Computed values

amorphous In-Ga-Zn oxide (In:Ga:Zn = 4:2:3), O atom (bonded to 2 In and 2 Zn at 1.90 to 2.48 Å), defect-free, quenched sample 6
functional: LAK on r2SCAN geometries
remark: such values missed their lab check; a learned potential made the glass
¹⁷O NMR quadrupolar coupling parameter C_Q: 2.09 MHz

amorphous Ga-Zn-O with Ga:Zn = 1:2, O atom (bonded to 1 Ga and 3 Zn; 3.55 Å from the defect) at interstitial H (charge -1; as a hydroxyl; nearest metals Ga at 2.3 Å, Ga at 2.5 Å, Ga at 2.6 Å, Zn at 3.1 Å and Zn at 3.1 Å)
functional: r²SCAN
remark: such values missed their lab check; a learned potential made the glass; metals trap two of the electrons, and in HSE06 such forms are almost never as stable as charge +1
¹⁷O NMR quadrupolar coupling parameter C_Q: -3.00 MHz
η (EFG): 0.60